DFT results

formula & symmetry & system & functional & remark & result \\
\hline
AlB3As4 & Imm2 & - & PET-OMat-S (machine-learned potential) & doubtful: it includes the strain energy of another functional's geometry & formation energy 0.52 eV per atom \\
vanadium(III) oxide bromide (VOBr) & - & free-standing 2D crystal, in-plane εxx = εyy = +1.5% & r2SCAN+rVV10 & - & calculated band gap 0.27 eV \\